GGA-PBEsol run on amorphous phase of W80O20, from a melt-quench simulation (remark: a learned potential made the glass) finished: typical distance from O to the nearest O = 2.47 Å, typical distance from O to the nearest W = 2.00 Å, typical distance from W to the nearest W = 2.59 Å
GGA-PBEsol run on TaSi2 in P6222, randomly placed interstitial O atoms, 3.2 per 100 lattice sites (remark: the interstitials may not be on their most stable site) finished: typical distance from O to the nearest O = 4.52 Å, typical distance from O to the nearest Ta = 2.24 Å, typical distance from O to the nearest Si = 1.69 Å, typical distance from Ta to the nearest Ta = 3.22 Å, typical distance from Ta to the nearest Si = 2.60 Å, typical distance from Si to the nearest Si = 2.55 Å
GGA-PBEsol run on Al3Zr (zirconium trialuminide) in I4/mmm, oxygen atoms inserted at random interstitial positions, D0₂₃-type, 12.0 for every 100 host lattice sites finished: typical distance from O to the nearest O = 2.65 Å, typical distance from O to the nearest Zr = 2.21 Å, typical distance from O to the nearest Al = 1.84 Å, typical distance from Zr to the nearest Zr = 3.91 Å, typical distance from Zr to the nearest Al = 2.80 Å, typical distance from Al to the nearest Al = 2.85 Å
GGA-PBEsol run on ZrN (zirconium nitride) in Fm-3m, random distribution of O on the N sublattice, 6% of N sites, equivalent to 2.9 per 100 total lattice sites finished: typical distance from O to the nearest O = 4.85 Å, typical distance from O to the nearest N = 3.19 Å, typical distance from O to the nearest Zr = 2.33 Å, typical distance from N to the nearest N = 3.21 Å, typical distance from N to the nearest Zr = 2.27 Å, typical distance from Zr to the nearest Zr = 3.17 Å
GGA-PBEsol run on RuAl (ruthenium aluminide) in Pm-3m, oxygen atoms inserted at random interstitial positions, 6.1 for every 100 atomic sites of the perfect crystal finished: typical distance from O to the nearest O = 3.93 Å, typical distance from O to the nearest Al = 1.82 Å, typical distance from O to the nearest Ru = 2.14 Å, typical distance from Al to the nearest Al = 2.90 Å, typical distance from Al to the nearest Ru = 2.56 Å, typical distance from Ru to the nearest Ru = 2.94 Å
GGA-PBEsol run on NbSi2 in P6222, randomly placed interstitial O atoms, 3.2 per 100 lattice sites finished: typical distance from O to the nearest O = 4.39 Å, typical distance from O to the nearest Nb = 2.31 Å, typical distance from O to the nearest Si = 1.69 Å, typical distance from Nb to the nearest Nb = 3.24 Å, typical distance from Nb to the nearest Si = 2.61 Å, typical distance from Si to the nearest Si = 2.56 Å
GGA-PBEsol run on Ni2Al3 in P-3m1, randomly placed interstitial O atoms, 12.0 per 100 lattice sites, begun on the site that a DFT search chose (remark: the interstitials may not be on their most stable site; many interstitials left their starting site; not fully relaxed) finished: typical distance from O to the nearest O = 2.72 Å, typical distance from O to the nearest Ni = 1.97 Å, typical distance from O to the nearest Al = 1.81 Å, typical distance from Ni to the nearest Ni = 2.62 Å, typical distance from Ni to the nearest Al = 2.37 Å, typical distance from Al to the nearest Al = 2.74 Å
GGA-PBEsol run on WSi2 in I4/mmm, randomly placed interstitial O atoms, 12.2 per 100 lattice sites finished: typical distance from O to the nearest O = 2.96 Å, typical distance from O to the nearest W = 2.10 Å, typical distance from O to the nearest Si = 1.78 Å, typical distance from W to the nearest W = 3.09 Å, typical distance from W to the nearest Si = 2.51 Å, typical distance from Si to the nearest Si = 2.55 Å
GGA-PBEsol run on Al3Nb (niobium trialuminide) in I4/mmm, oxygen atoms inserted at random interstitial positions, DO22 structure, 3.1 defects/100 lattice sites finished: typical distance from O to the nearest O = 5.64 Å, typical distance from O to the nearest Nb = 2.17 Å, typical distance from O to the nearest Al = 1.94 Å, typical distance from Nb to the nearest Nb = 3.82 Å, typical distance from Nb to the nearest Al = 2.70 Å, typical distance from Al to the nearest Al = 2.70 Å
GGA-PBEsol run on Mo (molybdenum) in Im-3m, oxygen atoms inserted at random interstitial positions, 12.0 for every 100 atomic sites of the perfect crystal finished: typical distance from O to the nearest O = 3.16 Å, typical distance from O to the nearest Mo = 2.00 Å, typical distance from Mo to the nearest Mo = 2.59 Å